Computed values

DFT (PBEsol) gives ScNbMnFe (P42/mmc) (+4.5% biaxial strain in the (001) plane, other dimensions held) a mean distance to the closest neighbouring atom of 2.716 Å, a shortest center-to-vertex distance in the Mn coordination polyhedron of 2.716 Å and a longest Mn bond length in the first coordination shell of 2.716 Å. DFT (PBEsol) gives YSbSe₃ (Cc) (on the lattice of BiSbSe3) a mean distance to the closest neighbouring atom of 2.703 Å and an average distance from the Y site to its 6 nearest neighbors of 2.949 Å.